Simulation summary

SevenNet-0 (machine-learned potential) gives BaAs3 in P21/c a ΔEf of -0.6 eV per atom.

DFT-PBEsol gives Hf5Ru4Ni in P4/mmm a ΔEf of -0.7 eV per atom.

DFT-HSE06 predicts that SrGaNbO5 in C2/c has a ΔEf of -2.8 eV per atom.

PET-MAD-S 1.6 (machine-learned potential) predicts that La2GaAl4Si in Amm2 has a ΔEf of -0.5 eV per atom.

DFT-r2SCAN gives MnZn11Ga in Cm a ΔEf of 0.0 eV per atom.

PET-MAD-S 1.6 (machine-learned potential) predicts that Cu6Zn in R-3 has a ΔEf of -0.1 eV per atom.

AM05 gives SrCaNiZn in R3m a ΔEf of -0.1 eV per atom.

DFT-PBEsol predicts that Hf2Au2In in P42/mnm has a ΔEf of -0.5 eV per atom.